Simulation summary

We ran DFT (PBEsol) on In2Al5As4P3 (R3m) and found that its theoretical band gap E_g is 0.7 eV.
We ran revM06 on NaHg2GaTe4 (I-42m) (using the AgHg2GaTe4 cell parameters) and found that its theoretical band gap E_g is 2.4 eV.
We ran HSE06 hybrid DFT on W3Nb (Cmcm) and found that its theoretical band gap E_g is 0.0 eV.
When Pb2SnSSe2 (P-3m1) (biaxially strained by +2% in the (10-10) plane) is calculated with r2SCAN meta-GGA (remark: doubtful: the gap is so narrow that the bands may be crossed or inverted), the theoretical band gap E_g is 0.1 eV.
When PbTe2 (I4/mcm) is calculated with HSE06 hybrid DFT, the theoretical band gap E_g is 0.0 eV.
When Nb3B2 (P4/mbm) is calculated with AM05, the theoretical band gap E_g is 0.0 eV. Experimentally, Nb3B2 (P4/mbm) has a band gap of 0 eV (metallic, no gap).
When TiSi5C6 (P3m1) is calculated with MVS, the theoretical band gap E_g is 1.4 eV.
When SrIn2SnO6 (R3) is calculated with DFT (PBEsol), the theoretical band gap E_g is 1.4 eV.
We ran PBEsol+DMFT on MnCd3Se4 (P-42m) and found that its theoretical band gap E_g is 1.4 eV.
We ran WC on MgCd2HgS4 (Pm) (+2.4% uniaxial strain along [001]) and found that its theoretical band gap E_g is 0.9 eV.
We ran r2SCAN+rVV10 on CaCd2Zn2Te5 (R3m) (+1.5% uniaxial strain along [0001], other dimensions held) and found that its theoretical band gap E_g is 1.1 eV.
We ran DFT-LDA on orthorhombic SnSe (Pnma) (strained +4.5% in shear between [010] and [100]) and found that its theoretical band gap E_g is 0.5 eV. Experimentally, unstrained SnSe (Pnma) has a band gap of 0.9 eV (indirect).
When Sr2Mg3O5 (Immm) is calculated with HISS, the theoretical band gap E_g is 4.2 eV.
When ScInAlN3 (P3m1) (uniaxial strain ε = -0.75% along [1-100]) is calculated with HSE12, the theoretical band gap E_g is 3.2 eV.
When Ca2Hg2SiGe (P-6m2) is calculated with HSE06 hybrid DFT, the theoretical band gap E_g is 0.0 eV.
When PbCdSe2 (R3m) is calculated with GLLB-SC, the theoretical band gap E_g is 2.1 eV.